Simulation summary

crystal  space group  functional  result
Rb3Pb2MnF9  P-3m1  r2SCAN+U  m_h* (ab plane) 1.4 m0; m_h* along c 1.7 m0
C13H9Fe2NO6S  #2  r2SCAN+rVV10  distance between the nearest hydrogen and carbon atoms 1.08 Å; distance between the nearest carbon and oxygen atoms 1.15 Å; distance between the nearest nitrogen and carbon atoms 1.35 Å; distance between the nearest iron and carbon atoms 1.74 Å; distance between the nearest carbon and sulfur atoms 1.81 Å
CoV2O6·4H2O  C2/c  r2SCAN+U  H 1s electron count per atom (filled states) 0.4; H 1s-band center vs. VBM (occupied states) -7.35 eV
ZnPt2Ba2  #71  r2SCAN  ⟨q_Bader⟩(Ba) 1.18 e; ⟨q_Bader⟩(Pt) -1.21 e; ⟨q_Bader⟩(Zn) 0.07 e
Al3MgBa2Ge4  #115  r2SCAN  principal component of the electric field gradient at the barium site 2.38 ×10²¹ V/m²; barium electric field gradient (EFG) asymmetry parameter 0.36; magnitude of e²qQ/h at the Ba site 13.6 MHz; highest pure quadrupole resonance frequency of barium 6.94 MHz; principal component of the electric field gradient at the magnesium site 0.00 ×10²¹ V/m²
Co4NbYB4  #123  r2SCAN  average atomic basin volume of yttrium from Bader analysis 13.6 Å³; average atomic basin volume of niobium from Bader analysis 11.9 Å³; average atomic basin volume of cobalt from Bader analysis 10.6 Å³; average atomic basin volume of boron from Bader analysis 9.6 Å³
IrNi7Fe4  #2  r2SCAN  average atomic basin volume of iron from Bader analysis 10.5 Å³; average atomic basin volume of nickel from Bader analysis 11.1 Å³; average atomic basin volume of iridium from Bader analysis 16.8 Å³
SrSeHBr  #12  r2SCAN with spin–orbit coupling  spin splitting ΔE_VB 0.00 meV; valence-band spin-splitting coefficient α 0.00 eV Å; conduction-electron spin splitting 0.00 meV; linear spin-splitting coefficient of the conduction band 0.00 eV Å
Pt4Pd3V2  #12  r2SCAN  principal component of the electric field gradient at the vanadium site 0.83 ×10²¹ V/m²; vanadium electric field gradient (EFG) asymmetry parameter 0.86; magnitude of e²qQ/h at the V site 1.04 MHz; highest pure quadrupole resonance frequency of vanadium 0.206 MHz
PtNi4Nb  #216  r2SCAN  B_0 249 GPa
FeC4O4·2H2O  R-3  r2SCAN+U+rVV10  m_e* 5.80 m0
GaCuPdNi  #119  r2SCAN  average atomic basin volume of nickel from Bader analysis 11.8 Å³; average atomic basin volume of palladium from Bader analysis 15.8 Å³; average atomic basin volume of copper from Bader analysis 11.1 Å³; average atomic basin volume of gallium from Bader analysis 11.7 Å³
Rb2Nd(NO3)5·4H2O  #9  r2SCAN  valence-band separation E_v1 − E_v2 0.00 eV
TiCu4Se4  #121  r2SCAN with spin–orbit coupling  spin splitting ΔE_VB 48 meV; conduction-electron spin splitting 3 meV
C18H16FN  P-1  r2SCAN+rVV10  m_e* 7.40 m0
CdSiTeO6  #163  r2SCAN shifted to the HSE06 gap  photon energy hν at the 1 per micron onset of direct absorption 4.79 eV; theoretical E_onset − E_g 0.41 eV; photon energy hν at the 10 per micron onset of direct absorption 5.69 eV; coefficient of direct absorption for 589 nm light 0.00 per μm; ideal PCE at 0.5 μm absorber thickness (direct transitions only) 0.0 %